Compound; Symmetry; System; Theory; Remark; Result
Si–Si bond scission in SiH(OH)2-SiH3 (Si cluster model) by aqueous F⁻ in the presence of NH4⁺; -; associative route in 1 M pre-associated etchant with 3 extra explicit solvent waters, an alternative to the lowest-lying route located; DLPNO-CCSD(T)/CBS//B3LYP-D4 plus ωB97M-V/SMD solvation; this method missed its lab check; Δ‡G at 25 °C (greatest increase from the reactants or any preceding local minimum) 57.3 kJ/mol
amorphous Nb2O5; -; reaction Nb-O + HBr → Nb-Br + H-O of one molecule with one Nb-O bond, at one 1.94 Å bond picked as typical, with the attacked Nb bonded to 7 O, and the leaving O to 2 Nb at an angle of 166° to the bond; r²SCAN+rVV10; "this method missed its lab check on reaction energies; a learned potential made the glass; other bonds change too; the search is unsure in glasses with a metal; the attacked bond doesn't fully break"; "reaction Gibbs energy at 25 °C and 1 bar partial pressure of each gas 0.75 eV; reaction Gibbs energy at 400 °C and 1 bar partial pressure of each gas 1.37 eV; reaction Gibbs energy at 900 °C and 1 bar partial pressure of each gas 2.18 eV"
bare non-crystalline InGaZnO4; -; one impact of a neutral 35 eV Ar atom, incidence ⊥ surface, O 0.86 Å off the incident axis at depth 2.0 Å, Zn 1.02 Å off it at depth 2.0 Å, slab T = 0 K, depth from the top host atom (+ below, − above); r²SCAN molecular dynamics; "one trajectory, not a mean; a learned potential made the glass"; PE gain (t = 274.9 fs) 16.23 eV
zincblende GaSb; F-43m; Pb atom occupying a Ga lattice site (PbGa); r²SCAN+rVV10 with HSE06 band edges; this method missed its lab check; "maximum stable charge state 1 e; lowest value of q among the stable charge states 0.00 e"
GB diffusion of F in the Σ5 (310)[001] symmetric tilt GB of fcc Cu; -; -; r2SCAN; this method missed its lab check; "migration energy of the substitutional fluorine–copper vacancy complex along [001] 0.62 eV; migration energy of the substitutional fluorine–copper vacancy complex along [1-30] 0.89 eV; E_m of interstitial F along [001] 0.35 eV; E_m of interstitial F along [1-30] 0.83 eV"
amorphous TiO2; -; reaction Ti-O + H2S → Ti-SH + H-O of one molecule with one Ti-O bond, at one 2.08 Å bond picked for a low transition state and for a low product, with the attacked Ti bonded to 5 O, and the leaving O to 2 Ti at an angle of 143° to the bond; r²SCAN+rVV10; "this method missed its lab check on reaction energies; a learned potential made the glass; other bonds change too; the search is unsure in glasses with a metal; the attacked bond doesn't fully break; includes a lasting rearrangement of the glass"; "reaction Gibbs energy at 25 °C and 1 bar partial pressure of each gas 0.53 eV; reaction Gibbs energy at 400 °C and 1 bar partial pressure of each gas 1.17 eV; reaction Gibbs energy at 900 °C and 1 bar partial pressure of each gas 1.97 eV"
the aqueous equilibrium [Mn(H2O)6]³⁺ + HPO4²⁻ ⇌ [Mn(H2PO4)(OH)(H2O)4]⁺ + H2O; -; ligand, in any protonation state: phosphate; ωB97M-V/C-PCM//B3LYP-D4 with no outer waters; the same calculation in ωB97M-V/SMD missed its lab check; log K for binding at 25 °C 53.7
zincblende CdTe; -; Ru atom occupying a Cd lattice site (RuCd), N↑ − N↓ equivalent to 3 μB at q = +1 and 4 μB at q = 0, higher-lying local minimum at q = +1; r2SCAN; "a lower electronic state was found; this method missed its lab check"; "donor level (+/0) above E_v 0.16 eV; donor level (+/0) below E_c 1.02 eV"
Si monovacancy near the interface between HfSiO4 and Si(001); -; interface 1: upper (001) face of Si next to HfSiO4, distance into Si: 4.6 Å, site coordination: 4 Si; TASK; "one site in one model; shallow levels aren't counted; a nearby site is lower; a lower state of another sort isn't counted"; "stable charge state at the Si VBM 0.00 e; stable charge state with the Fermi level at the conduction band minimum of Si -2 e"
Si-doped GaP (F-43m, 6.25% of P sites substituted, 1.5×10²¹ cm⁻³); -; neutral dopants arranged periodically, fixed undoped r2SCAN cell, without spin-orbit interaction; LAK on r²SCAN geometries; not checked against measurements; "energy separation of the L valley from the lowest conduction band minimum in the undoped crystal 0.234 eV; doping-induced shift of the L valley relative to the conduction band edge 0.014 eV; Γ-valley energy relative to the conduction band minimum in the undoped host 0.657 eV; change with doping in the energy of the zone-centre valley relative to the conduction band edge 0.100 eV"
splitting of Mo(PF3)6* into Mo(PF3)5* and PF3* on the tetragonal MoSi2(112) surface with silicon as the outermost layer; -; -; harmonic transition-state theory on r²SCAN+rVV10//rev-vdW-DF2; the same calculation in rev-vdW-DF2 missed its lab check on barriers; log10 of the reaction probability per incident gas molecule at 300 °C -12.3
amorphous multicomponent oxide with In, Ga and Zn cations in a mole ratio of 2:1:1; -; O atom (bonded to 3 In and 1 Zn at 1.96 to 2.23 Å), quenched sample no. 8, free of defects; HSE06 on r²SCAN geometries; "such values missed their lab check; a learned potential made the glass"; ¹⁷O C_Q -2.46 MHz
beta-Ga2O3; C2/m; Fe atom occupying a Ga lattice site neighboring a S atom occupying an O lattice site (FeGa–SO), charge 0, spin 5/2, on the O site with 3 Ga at a mean 1.91 Å and the Ga site with 6 O at a mean 2.00 Å, about C1 symmetry, nucleus: O with 3 Ga at 1.88 to 2.10 Å and 1 Fe at 2.10 Å, 2.1 Å from the atom with the most spin; r²SCAN on HSE06 geometries; in a test radical the isotropic part was over 25% off the all-electron value; "Fermi contact hyperfine coupling a_iso of ¹⁷O -11.8 MHz; anisotropic part b of the ¹⁷O hyperfine interaction (A∥ = a_iso + 2b) -3.32 MHz"
H abstraction from adsorbed Mo((CH3)3CN)2(N(CH3)2)2, giving Mo(CH3C(CH2)(CH3)N)((CH3)3CN)(N(CH3)2)2* and H*, on Mo(110) at a CH3 precoverage of 5.7 nm⁻²; -; in-plane cell area 1.75 nm²; rev-vdW-DF2; getting through the layer probably has a higher barrier; "C-H bond length in the transition state (breaking bond) 1.56 Å; modulus of the imaginary harmonic frequency of the transition structure on a rigid slab 1121 1/cm; Q_ads^TS (Bader, net) -1.66 e; zero-point vibrational energy correction to the forward reaction barrier -0.05 eV"
amorphous multicomponent oxide with In, Ga and Zn cations in a mole ratio of 5:1:6; -; "Zn atom (bonded to 4 O; 3.13 Å from the defect) at an O vacancy holding one H (charge +1; as H on metal; the missing O was bonded to 1 In and 2 Zn; nearest metals Zn at 1.9 Å, Zn at 2.0 Å, In at 2.3 Å, Zn at 2.8 Å and Zn at 3.1 Å)"; LAK on r²SCAN geometries; "such values missed their lab check; a learned potential made the glass; includes a lasting rearrangement of the glass"; ⁶⁷Zn NQCC (C_Q) 28.8 MHz
short-circuited Mo(110)/Pca2_1-Hf0.5Zr0.5O2(001)/Mo(110) heterostructure; -; 8 cation planes thick, ordered alloy, bcc Mo strained to fit the film, abrupt single-domain model, polarization counted from cubic fluorite, with Mg in place of all the outermost cations and 1 O removed for each outermost cation at its top interface; LDA on r²SCAN+rVV10 geometries; "not checked against measurements; such voltages were far off in lab checks, mostly with the wrong sign"; built-in potential difference at zero D field (electron SBH, top minus bottom) 0.87 V
*CH3CH → *CH2CH + *H over Ir(100); -; -; optB88-vdW//rev-vdW-DF2; the same calculation in rev-vdW-DF2 missed its lab check; E_a from the adsorbed reactant 0.65 eV
F-doped GaN (P63mc, 1.39% of N sites substituted, 6.1×10²⁰ cm⁻³); -; periodic neutral doping, host r2SCAN lattice, single mirror plane at the site, without spin-orbit coupling; LAK on r²SCAN geometries; "not checked against measurements; another form is close in energy, and other methods may prefer it"; electron–dopant scattering potential (rms matrix element × cell volume) for states 0.40 Å⁻¹ apart and 0.65 eV from the band edge 180 eV Å³
Hf(CpH)Cp adsorbed on Hf/N-terminated HfN(100); -; -; rev-vdW-DF2; this method missed its lab check; formation energy, ΔE_form, using solid Hf, CH4 gas and H2 gas as references 9.21 eV
a single Au adatom at a B step (with a triangular microfacet) of Al(111); -; -; r²SCAN+rVV10; -; energy at the lower step edge relative to the terrace -0.885 eV
all-amorphous HfO2-on-InGaZn4O7 stack; -; "O atom (bonded to 1 Ga at 1.85 Å, 2 Zn at 1.91 to 2.08 Å and 1 In at 2.40 Å; 2.4 Å from the defect's centre; 3.5 Å into the amorphous InGaZn4O7 from the interface) at an O vacancy (charge +2; 2.7 Å into the amorphous InGaZn4O7 from the interface) in a stack"; r²SCAN ΔSCF on HSE06 geometries; "atoms' shifts narrowly missed their lab check; one small model of the interface; includes a wider rearrangement of the stack"; E_B(O 1s, with defect) − E_B(O 1s, same atom without defect) 0.29 eV
Ga-Zn-O in the amorphous phase (Ga:Zn at. ratio 5:1); -; "O atom (of a hydroxyl; neighbours Ga at 1.84 Å (which has 4 O), Ga at 1.95 Å (5 O); H at 0.977 Å; 0.98 Å from the defect) at interstitial H (charge +1; as a hydroxyl; nearest metals Ga at 2.4 Å, Ga at 2.4 Å, Ga at 2.8 Å, Zn at 2.9 Å and Ga at 3.0 Å)"; LAK with a full core hole on r²SCAN geometries; "such values missed their lab check; a learned potential made the glass"; "E_onset(with defect) − E_onset(without defect) for the same atom's O K-edge absorption 3.09 eV; centre-of-gravity shift of the O K-edge absorption spectrum with respect to the same atom in the defect-free cell 1.31 eV"
a free-standing (001) film of 6 cation layers cut from monoclinic (P21/c) ZrO2; -; 2×1 cell, bare, doped with 1 La for Zr and 1 F for O per 54 Å² cell, dopants in the middle layers; one-shot HSE06 on r²SCAN+rVV10 orbitals and geometries; "not checked against measurements; the k-mesh can miss a band edge"; "ionization energy averaged over both surfaces 8.87 eV; E_ea averaged over the two sides 3.38 eV; theoretical bandgap (counting any surface states) 5.50 eV"
Ga-Zn-O in the amorphous phase (Ga:Zn at. ratio 2:1); -; "O atom (of a hydroxyl; neighbours Zn at 2.02 Å (which has 4 O), Zn at 2.11 Å (5 O), Ga at 2.23 Å (4 O); H at 0.967 Å; 0.97 Å from the defect) at interstitial H (charge -1; as a hydroxyl; nearest metals Ga at 2.5 Å, Zn at 2.5 Å, Zn at 2.5 Å, Ga at 3.0 Å and Ga at 3.0 Å)"; LAK ΔSCF on r²SCAN geometries; "a learned potential made the glass; metals trap two of the electrons; includes a lasting rearrangement of the glass; without the cell's charged background, about 0.2 eV higher per unit of positive charge"; O 1s binding energy relative to the average for oxygen in the defect-free film 0.49 eV
bare Ru(10-10); -; ordered monolayer of the amine C4H11N (R-NH2 → RNH2*, R = butyl), 3.49 molecules per nm², 2 per cell; BEEF-vdW on rev-vdW-DF2 geometries; not checked against measurements; "monolayer formation energy per molecule from the uncoated substrate and the vapor (negative values favorable) -1.13 eV; work function of the bare surface 4.95 eV"
reaction SiH2I2* → SiH2I* + I* on Si-terminated PtSi(011) (axes b < a < c) precovered with 3.8 CH3 per nm²; -; in-plane cell area 1.58 nm²; harmonic transition-state theory on optB88-vdW//rev-vdW-DF2; the same calculation in rev-vdW-DF2 missed its lab check on clean surfaces' barriers; "log10 of the forward rate constant in s⁻¹ at 200 °C 10.8; log10 of the forward rate constant in s⁻¹ at 300 °C 11.1; log10 of the forward rate constant in s⁻¹ at 400 °C 11.3; log₁₀(k_−1/s⁻¹), reverse step, per site with θ = 1 for each reacting adsorbate, T = 300 °C -2.1; log10 of the reactive sticking coefficient at 300 °C, neglecting site blocking by the layer -0.2"
individual B atom on the (111) surface of Pd; -; -; transition-state theory on r²SCAN+rVV10 with PBEsol's prefactor; "this method missed its lab check on barriers; the slab's magnetism may be an artefact"; "single-path hopping rate in the most favourable direction at 25 °C 2.8e+06 s⁻¹; single-path hopping rate in the most favourable direction at 100 °C 6e+07 s⁻¹; single-path hopping rate in the most favourable direction at 250 °C 2e+09 s⁻¹; single-path hopping rate in the most favourable direction at 400 °C 1.4e+10 s⁻¹"
Li1 Rh3; Imm2; (110)-oriented single crystal, current direction [001], completely diffuse boundary scattering at the surfaces; r²SCAN + a Boltzmann size-effect model; "not checked against measurements; its bulk resistivity comes from a calculation that missed its lab check"; "electrical resistivity as a 5 nm thin film at 295 K 20.1 uOhm cm; electrical resistivity as a 10 nm thin film at 295 K 15.9 uOhm cm; electrical resistivity as a 20 nm thin film at 295 K 13.9 uOhm cm"
tetragonal (P42/nmc) HfO2 with Pr on 6.25% of the cation sites and compensating vacancies on 1.56% of the O sites; -; stress-free, one quasi-random Hf30Pr2O63 cell; LDA; "the same calculation in r2SCAN+rVV10 missed its lab check; the tetragonal cell is distorted, and is tetragonal only on average"; energy difference from the polar Pca2_1 phase, E − E(Pca2_1) 23.1 meV per formula unit
the aqueous cleavage of the Ge-Ge bond of Ge(OH)2F-GeH3 (a cluster model of germanium) by OH⁻; -; 3 further explicit waters, etchant at 1 mol/L, associative path; ωB97M-V/C-PCM//B3LYP-D4; this method missed its lab check; "Gibbs free energy of the reactant complex relative to the separated reactants at 25 °C -9.6 kJ/mol; first transition-state Gibbs energy referenced to infinitely separated reactants (germanium–oxygen bond formation and 2 hydrogen transfers, 25 °C) 2.9 kJ/mol; Gibbs free energy at 25 °C of adduct intermediate Int1 referenced to the infinitely separated reactants -36.1 kJ/mol; free energy of the second transition state (Ge–Ge bond breaking) with respect to the isolated reactants at 25 °C 51.3 kJ/mol; relative free energy of the bond-cleaved second intermediate bearing a new group on its center (25 °C, sum of isolated reactants set to zero) 45.1 kJ/mol; ΔG(TS3, Ge–O formation) vs. separated reactants at 25 °C 43.3 kJ/mol"
ZB GaAs; -; antisite As on the Ga sublattice neighboring a Be atom occupying a Ga lattice site (AsGa–BeGa), charge +1, Cs symmetry, local vibrational mode: the 3rd highest of 3; PBEsol at r²SCAN's lattice; -; harmonic frequency calculated in the 64-atom host supercell with one k-point 417 1/cm
GaN(0001) with co-adsorbed H on surrounding sites; -; "reaction Zn(C2H5)2(g) + NH2* → NH(ZnC2H5)* + C2H6(g) (exchange with a surface group; the two bonds swap partners) at a surface Ga atom, fractional H surface coverage 0.75, Ga-H at a neighbouring site, slab supercell with 1.05 nm² surface area per side"; ωB97M-V//r²SCAN+rVV10; "not checked against measurements; a barrierless path may exist; a higher saddle may lie on the way; the saddle covers only a later part of the step; the saddle covers only part of the step; the surface rearranged as it relaxed"; barrier for the back reaction of the adsorbed products 0.58 eV